Crystal, Case, Theory, Remark, Result
"monolayer of Al2S2Se adopting the α-In2Se3 structure, layer sequence S–Al–Se–Al–S from top to bottom", "polar start, lower cation fourfold and upper cation sixfold coordinated, relaxed", PBEsol with spin-orbit coupling, not checked against measurements; another form is lower than the polar one, valence band maximum at the Γ point with respect to the top-surface vacuum level -6.475 eV; CB edge position (M point) vs. top vacuum level -5.264 eV
a bilayer of PtSSe (Se-Pt-S from the bottom) on PtSSe (S-Pt-Se from the bottom) in AbC AbC stacking, "sites lettered from the bottom, anions in capitals", rev-vdW-DF2, not checked against measurements, absolute VBM position (referenced to the vacuum above) -6.097 eV; conduction band minimum relative to the top vacuum level -5.298 eV
heterobilayer of antiparallel GaSe-type AlSe stacked on SnS2 in the AbC BaaB configuration, "sites labeled bottom to top, uppercase for anions and lowercase for cations, strained to the same lattice parameter", r2SCAN+rVV10, not checked against measurements, "highest valence-band energy minus the top-side vacuum energy, at 0.34 of the way from the Γ point to the K point -6.064 eV; layer-projected weight of the valence band maximum (VBM) on layer 1 from the bottom 6 %; layer-projected weight of the valence band maximum (VBM) on layer 2 from the bottom 94 %; CB edge position (M point) vs. top vacuum level -5.210 eV; layer 1 character of the conduction-band minimum (bottom layer = 1) 99 %; layer 2 character of the conduction-band minimum (bottom layer = 1) 1 %"
bilayer of GaSe-type GaInSe2 (Se-Ga-In-Se from the bottom) in AbbA BaaB stacking, "site letters run upward through the stack, cations lowercase and anions uppercase", DFT-LDA, not checked against measurements, absolute VBM position (referenced to the vacuum above) -5.954 eV; conduction band minimum relative to the top vacuum level -4.890 eV
"PtSSe/HfS2 heterobilayer (top/bottom) in AbC/AcB stacking, upper layer Se-Pt-S bottom to top", "sites labeled bottom to top, uppercase for anions and lowercase for cations, strained to the same lattice parameter", rev-vdW-DF2 with spin-orbit coupling, not checked against measurements, "highest valence-band energy minus the top-side vacuum energy, at 0.41 of the way from the Γ point to the K point -6.431 eV; layer-projected weight of the valence band maximum (VBM) on layer 1 from the bottom 0.00 %; layer-projected weight of the valence band maximum (VBM) on layer 2 from the bottom 100 %; CB edge position (M point) vs. top vacuum level -6.054 eV; layer 1 character of the conduction-band minimum (bottom layer = 1) 99 %; layer 2 character of the conduction-band minimum (bottom layer = 1) 1 %"
stack of two WSSe monolayers with opposing dipoles (Se-W-S/S-W-Se) in the AbA BcB arrangement, "vertical pressure Pz = 1 GPa, site labels in bottom-up order, uppercase anions", rev-vdW-DF2, not checked against measurements, absolute VBM position (referenced to the vacuum above) -4.702 eV; conduction band minimum relative to the top vacuum level -3.694 eV
parallel bilayer of GaSe-type AlS on GaS in AbbA BccB stacking, "sites labeled bottom to top, uppercase for anions and lowercase for cations, strained to the same lattice parameter", rev-vdW-DF2 with spin-orbit coupling, not checked against measurements, "highest valence-band energy minus the top-side vacuum energy, at 0.20 of the way from the Γ point to the K point -6.163 eV; layer-projected weight of the valence band maximum (VBM) on layer 1 from the bottom 55 %; layer-projected weight of the valence band maximum (VBM) on layer 2 from the bottom 45 %; CB edge position (M point) vs. top vacuum level -4.333 eV; layer 1 character of the conduction-band minimum (bottom layer = 1) 9 %; layer 2 character of the conduction-band minimum (bottom layer = 1) 91 %"
monolayer NbOBr2 in the NbOI2 structure, "+2% uniaxial strain along the metal-oxygen chain axis, other axis clamped, relaxed from a polar start", r2SCAN meta-GGA, not checked against measurements, absolute VBM position (referenced to the vacuum above) -5.935 eV; conduction band minimum relative to the top vacuum level -4.649 eV
an NbOI2-type monolayer of NbOI2, "at +2% strain along the halogen-bridged axis with the other axis held, relaxed from a polar start", r2SCAN meta-GGA, not checked against measurements, absolute VBM position (referenced to the vacuum above) -5.497 eV; conduction band minimum relative to the top vacuum level -4.388 eV
"single-layer GaInSe2Te with the α-In2Se3 structure, layer sequence Se–Ga–Te–In–Se from the bottom", "polar start, lower cation fourfold and upper cation sixfold coordinated, relaxed", DFT-LDA, "not checked against measurements; rough, as the gap is nearly or fully closed; another form is lower than the polar one", absolute VBM position (referenced to the vacuum above) -5.434 eV; conduction band minimum relative to the top vacuum level -5.470 eV
"PtSSe/PtS2 heterobilayer (top/bottom) in AbC/AcB stacking, upper layer Se-Pt-S bottom to top", "sites labeled bottom to top, uppercase for anions and lowercase for cations, strained to the same lattice parameter", rev-vdW-DF2 with spin-orbit coupling, not checked against measurements, "highest valence-band energy minus the top-side vacuum energy, at 0.25 of the way from the Γ point to the K point -6.211 eV; layer-projected weight of the valence band maximum (VBM) on layer 1 from the bottom 34 %; layer-projected weight of the valence band maximum (VBM) on layer 2 from the bottom 66 %; energy of the conduction band bottom at 0.50 of the Γ-to-M distance, measured from the vacuum level above -5.321 eV; layer 1 character of the conduction-band minimum (bottom layer = 1) 70 %; layer 2 character of the conduction-band minimum (bottom layer = 1) 30 %"
PtSe2-supported SnSSe layer (Se-Sn-S bottom to top) in AbC AbC registry, "sites labeled bottom to top, uppercase for anions and lowercase for cations, strained to the same lattice parameter", r2SCAN+rVV10, not checked against measurements, "highest valence-band energy minus the top-side vacuum energy, at 0.34 of the way from the Γ point to the K point -6.070 eV; layer-projected weight of the valence band maximum (VBM) on layer 1 from the bottom 86 %; layer-projected weight of the valence band maximum (VBM) on layer 2 from the bottom 14 %; CB edge position (M point) vs. top vacuum level -5.331 eV; layer 1 character of the conduction-band minimum (bottom layer = 1) 6 %; layer 2 character of the conduction-band minimum (bottom layer = 1) 94 %"
"monolayer PtSSe on monolayer ZrS2, S-Pt-Se from the bottom, in AbC BcA stacking", "sites labeled bottom to top, uppercase for anions and lowercase for cations, strained to the same lattice parameter", rev-vdW-DF2 with spin-orbit coupling, not checked against measurements, "highest valence-band energy minus the top-side vacuum energy, at 0.28 of the way from the Γ point to the K point -5.519 eV; layer-projected weight of the valence band maximum (VBM) on layer 1 from the bottom 18 %; layer-projected weight of the valence band maximum (VBM) on layer 2 from the bottom 82 %; CB edge position (M point) vs. top vacuum level -4.805 eV; layer 1 character of the conduction-band minimum (bottom layer = 1) 99 %; layer 2 character of the conduction-band minimum (bottom layer = 1) 1 %"
bilayer of GaSe-type GaInTe2 (Te-In-Ga-Te from the bottom) on GaSe-type GaInTe2 (Te-Ga-In-Te from the bottom) in AbbA BaaB stacking, "site letters run upward through the stack, cations lowercase and anions uppercase", DFT-LDA, not checked against measurements, absolute VBM position (referenced to the vacuum above) -5.073 eV; conduction band minimum relative to the top vacuum level -4.273 eV
1L-HfS2 on polar 1L-CuBiP2S6, "√3×√3 on 1×1, 30° twist, polar layer lattice-matched by strain, its polarization P directed away from HfS2, contact at its Cu-free surface", HSE06 on r2SCAN+rVV10 geometries, not checked against measurements, "valence band maximum relative to the vacuum above (at 0.47 of the way from Γ to M in the supercell's folded zone) -6.786 eV; layer-projected weight of the valence band maximum (VBM) on layer 1 from the bottom 96 %; layer-projected weight of the valence band maximum (VBM) on layer 2 from the bottom 4 %; conduction band minimum at M of the folded supercell zone, referenced to the vacuum above -4.932 eV; layer 1 character of the conduction-band minimum (bottom layer = 1) 1 %; layer 2 character of the conduction-band minimum (bottom layer = 1) 99 %"
"PbSnSeTe in SnS-type monolayer form, Sn and Se up, Pb and Te down", structural relaxation initialized in a polar state, r2SCAN meta-GGA, not checked against measurements, absolute VBM position (referenced to the vacuum above) -4.857 eV; conduction band minimum relative to the top vacuum level -3.399 eV
"AbbA/BaC-stacked ZrSSe over GaSe (Se, Zr and S planes from the bottom up)", "sites labeled bottom to top, uppercase for anions and lowercase for cations, strained to the same lattice parameter", rev-vdW-DF2, not checked against measurements, absolute VBM position (referenced to the vacuum above) -5.888 eV; conduction band minimum relative to the top vacuum level -5.294 eV
"ZrSSe/HfSe2 heterobilayer (top/bottom) in AbC/AcB stacking, upper layer S-Zr-Se bottom to top", "sites labeled bottom to top, uppercase for anions and lowercase for cations, strained to the same lattice parameter", optB86b-vdW, not checked against measurements, absolute VBM position (referenced to the vacuum above) -5.602 eV; conduction band minimum relative to the top vacuum level -5.339 eV